Simulation summary

huntite-type cerium scandium borate
functional: r²SCAN+U
magnetization M: 0.05 μ_B/atom

monoclinic W2CrAlO8 (space group #13), T = 300 K
functional: r²SCAN+U
a-axis lattice thermal conductivity of a single 100 nm grain: 6.9 W m⁻¹ K⁻¹
grain-interior phonon thermal conductivity parallel to b at 100 nm grain size: 5.5 W m⁻¹ K⁻¹
lattice thermal conductivity along the c axis within a single 100 nm grain: 5.8 W m⁻¹ K⁻¹

Ag4HgSi2S7 (space group Cc)
functional: r2SCAN meta-GGA
electronic contribution to the dielectric constant: 6.44
lattice contribution to the static dielectric constant: 6.30
n: 2.54
optical anisotropy Δn: 0.123
below-bandgap Fresnel reflectance: 0.189
optical polarizability: 47.0 Å³ per formula unit

tetragonal SnMgTm (space group #139)
functional: r²SCAN + SOC
remark: The undoped crystal's own electrons and holes change the coefficient by 10 μV/K or more up to 10²⁰ per cm³ at 300 K, up to 10²¹ at 600 K and up to 10²¹ at 900 K, and the second set's often at heavier doping and lower temperature too. Those values hang on the overlap, and on giving electrons and holes the same relaxation time. r2SCAN can close a real gap. In the DFT code and without spin-orbit coupling, HSE06 gives these bands no gap
intrinsic carrier concentration ni at T = 300 K: 2.2e+21 per cm³
intrinsic carrier concentration ni at T = 600 K: 2.2e+21 per cm³
intrinsic carrier concentration ni at T = 900 K: 2.3e+21 per cm³